First-principles data

Task: estimate the r2SCAN ΔSCF on r2SCAN+rVV10 geometries result for an F atom (bonded to Ta; F-Ta 1.85 Å) of intact adsorbed TaF5 on silicon (100) surface (2×1) whose dimers each carry one hydrogen atom and one OH group, with all the groups on the same side of the row (coverage = 0.85/nm2) (remark: not checked against measurements; the surface is metastable, as it has a lower form).
Answer: initial-state effect on the fluorine 1s binding-energy shift with respect to F bound to Ta in gas-phase TaF₅, an average over 5 such atoms -0.82 eV

Task: estimate the r2SCAN ΔSCF on r2SCAN+rVV10 geometries result for an F atom (in F4W; bonded to W; F-W 1.93 Å; one of 2 alike) of the adsorbed product of the step WF5* → WF4* + F* (earlier: WF6 dissociates at its bond to F) on clean Ge(100)-p(2×2) with buckled dimers (coverage = 0.78/nm2) (remark: not checked against measurements; the product may have lower forms).
Answer: ΔBE_initial(F 1s) vs. F bonded to W in WF₆(g) -2.20 eV

Q: What does r2SCAN ΔSCF on r2SCAN+rVV10 geometries give for an F atom (bonded to N; one of 3 alike) of intact adsorbed NF3 on pristine β-Si₃N₄(0001) (coverage = 0.67/nm2) (remark: not checked against measurements; the surface is metastable, as it has a lower form; at best metastable, as a reacted form is lower)?
A: The ΔBE_initial(F 1s) vs. F bonded to N in NF₃(g) is 1.58 eV.

Task: estimate the r2SCAN ΔSCF on r2SCAN+rVV10 geometries result for an F atom (bonded to C, and to Al of the surface) of intact adsorbed CH3F on pristine (0001) facet of α-phase Al₂O₃ (coverage = 0.73/nm2) (remark: not checked against measurements).
Answer: ΔBE_initial(F 1s) vs. F bonded to C in CH₃F(g) 2.69 eV

Q: What does r2SCAN ΔSCF give for a pair made of a N substitutional on O and a F substitutional on O in A-type La₂O₃ (charge -2, on the O site with 6 La at 2.73 Å and the O site with 4 La at 2.37 to 2.45 Å, atom: F with 6 La at 2.70 to 2.98 Å, 5 O at 2.96 to 3.10 Å and 1 N at 3.11 Å, part of the defect) (remark: such values missed their lab check, which had only other elements)?
A: The initial-state contribution to the F 1s core-level shift relative to substitutional F on the O site in charge state +1 is -0.42 eV.